Computed values

Q: What does r2SCAN give for hexagonal In₉Co₂Sr (No. 191)?
A: The unscreened Drude plasma frequency ħω_p is 3.01 eV, the unscreened plasma energy (minimum over polarisation directions) is 2.80 eV, the ħω of the lowest plasmon is 11.83 eV, the Q_LSP (−ε′/ε″) at 633 nm is 0.08, the solar absorptance of an opaque sample is 38 % and the VLT (10 nm film) is 14 %.

Task: estimate the HSE06 result for monoclinic VBi₂Se₄ (No. 12).
Answer: calculated energy gap 1.30 eV

Task: estimate the r2SCAN result for trigonal Cd₂K₂Ge₂O₇ (No. 162).
Answer: m*_DOS (electrons) 0.32 m_e, effective density of states in the conduction band at 300 K 4.5e+18 cm^-3, energy separation between the two lowest conduction bands 3.32 eV, effective mass of holes 2.5 m_e, valence band DOS mass 4.7 m_e and Nv at 300 K 2.5e+20 cm^-3

Task: estimate the r2SCAN+U result for TlFeOsO6 (P312).
Answer: imaginary part of the interband dielectric function at 3 eV 6.1 and imaginary part of the interband dielectric function at 5 eV 3.8

Task: estimate the r2SCAN result for Sc3Mg3Pt2 (P-62m).
Answer: 400–700 nm absorption cross section per volume of a sphere in water in the small-particle limit 25 μm²/μm³ and 700–1350 nm absorption cross section per volume of a sphere in water in the small-particle limit 4.9 μm²/μm³

Task: estimate the r2SCAN result for orthorhombic GaZnMn (No. 63).
Answer: nearest-neighbour bond length d(Mn–Ga) 2.65 Å and nearest-neighbour bond length d(Mn–Zn) 2.69 Å

Task: estimate the r2SCAN+rVV10 result for tetragonal SrSbSe₂F (No. 129).
Answer: density ρ 5.38 g/cm^3

Task: estimate the r2SCAN+rVV10 result for monoclinic Sn₅BaTe₆ (No. 12).
Answer: formation energy -0.55 eV/atom

Q: What does r2SCAN+rVV10 give for La2InSb (Cmcm)?
A: The lightness in the CIE L*a*b* color space is 70, the CIELAB a* is 2, the CIELAB yellow-blue coordinate b* is 0.00 and the chroma C* is 2.

Q: What does r2SCAN give for orthorhombic BiAu (No. 63)?
A: The mean Bader basin volume V_Bader of Au is 23.5 Å3 and the mean Bader basin volume V_Bader of Bi is 25.1 Å3.

Task: estimate the r2SCAN result for EuMg(CO3)2 (R-3).
Answer: m*_DOS (electrons) 0.70 m_e, effective density of states in the conduction band at 300 K 1.5e+19 cm^-3, spacing of the two lowest conduction bands in the spin channel of the CBM 0.22 eV, E_CBM(opposite spin) − E_CBM 0.14 eV and energy separation to the next valence band of the same spin 0.00 eV

Task: estimate the r2SCAN+rVV10 result for tetragonal KHCl₂ (No. 140).
Answer: shear elastic modulus 10.4 GPa, Young's modulus 26.5 GPa, negative ratio of transverse to axial strain 0.27, density ρ 2.04 g/cm^3, bulk modulus B 18.1 GPa and universal anisotropy index A^U 0.66

Task: estimate the r2SCAN result for tetragonal ZnMgSc₄ (No. 123).
Answer: bulk modulus B 59 GPa

Q: What does r2SCAN give for Cu2MgO4 (Fd-3m)?
A: The saturation magnetic polarisation Js is 0.65 T.

Q: What does r2SCAN give for tetragonal HfMg₂Sc₂ (No. 139)?
A: The imaginary part of the interband dielectric function at 3 eV is 13 and the imaginary part of the interband dielectric function at 5 eV is 4.1.

Q: What does r2SCAN+rVV10 shifted to the HSE06 gap give for PdRe2O8 (P-3)?
A: The direct absorption onset at α = 1 μm⁻¹ is 3.67 eV, the calculated E_onset − Eg is 0.87 eV, the direct absorption onset at α = 10 μm⁻¹ is 3.80 eV, the coefficient of direct absorption for 589 nm light is 0.00 per μm and the ideal solar cell efficiency η (thickness L = 0.5 μm, direct absorption) is 0.5 %.

Task: estimate the r2SCAN result for Sr2Mg4InGe3 (P-4m2).
Answer: imaginary part of the interband dielectric function at 3 eV 21 and imaginary part of the interband dielectric function at 5 eV 5.5

Q: What does r2SCAN give for monoclinic PtRhCo (No. 12)?
A: The Co 3d partial density of states at the Fermi level per eV per Co atom is 0.79, the Rh 4d partial density of states at the Fermi level per eV per Rh atom is 0.70 and the Pt 5d partial density of states at the Fermi level per eV per Pt atom is 0.46.

Q: What does GW (G0W0 from r2SCAN) give for tetragonal SnHfO₄ (No. 119)?
A: The calculated energy gap is 5.44 eV.

Task: estimate the r2SCAN result for monoclinic WTaSc₂C₄ (No. 10).
Answer: ρλ along the worst axis 15.3 ×10⁻¹⁶ Ω m²

Q: What does r2SCAN give for tetragonal AlPd₅Sb (No. 123)?
A: The real part of the relative permittivity at 633 nm is -7.7 and the ε″(633 nm) is 16.

Q: What does r2SCAN shifted to the HSE06 gap give for monoclinic ZnHgP₂O₇ (No. 5)?
A: The RI at 589 nm (29° from the c axis) is 1.75, the n (E ∥ b, λ = 589 nm) is 1.81 and the refractive index at 589 nm in a direction 41° from the a axis is 1.82.

Q: What does r2SCAN give for trigonal Cr₈Ta₃Hf (No. 156)?
A: The lightness in the CIE L*a*b* color space is 83, the CIELAB a* is -1, the CIELAB yellow-blue coordinate b* is -2 and the chroma C* is 2.

Task: estimate the r2SCAN+rVV10 result for rhombohedral CrFrTe₂ (No. 160).
Answer: energy separation to the next valence band of the same spin 0.00 eV

Q: What does r2SCAN+rVV10 give for cubic Pd₅CuTe₈ (No. 216)?
A: The density of states at the Fermi level is 0.60 per eV per atom.

Task: estimate the r2SCAN+U result for cobaltoblödite (Na₂Co(SO₄)₂·4H₂O).
Answer: magnetic moment on the cobalt atom 2.65 μB

Q: What does r2SCAN+rVV10 shifted to the HSE06 gap give for C20H12FeN8Pt (P-1)?
A: The long-wavelength refractive index is 1.97, the high-frequency dielectric constant is 3.88, the n(589 nm) is 2.08, the long-wavelength refractive-index anisotropy is 0.410, the optical birefringence at 589 nm is 0.517 and the Abbe no. is 9.6.

Task: estimate the r2SCAN result for tetragonal Al₈Mn₄Pr (No. 139).
Answer: bulk modulus B 91 GPa

Q: What does r2SCAN+rVV10 give for monoclinic C₄H₂N₅NaO (No. 14)?
A: The hydrostatic pressure coefficient of the energy gap is -63.7 meV/GPa, the calculated slope of Eg versus the natural logarithm of volume is 1.14 eV, the calculated change in the smallest direct energy gap per unit volumetric strain is 0.75 eV and the bulk modulus B is 17.8 GPa.

Q: What does r2SCAN+rVV10 give for orthorhombic Co₂Te₂BrCl (No. 25)?
A: The ωp is 0.58 eV, the Fermi-surface rms average of vF is 1.63 ×10⁵ m/s, the ρ0λ product is 257 ×10⁻¹⁶ Ω m², the minimum plasma frequency is 0.28 eV, the highest plasma frequency ωp in any direction is 0.86 eV and the product of resistivity and electron mean free path along the most favourable axis is 133 ×10⁻¹⁶ Ω m².

Task: estimate the r2SCAN result for monoclinic Pb₉Rb₄ (No. 11).
Answer: ⟨q_Bader⟩(Rb) 0.75 e and ⟨q_Bader⟩(Pb) -0.33 e

Q: What does r2SCAN give for cubic Mg₄ScY (No. 216)?
A: The magnetization M is 0.15 μB/atom.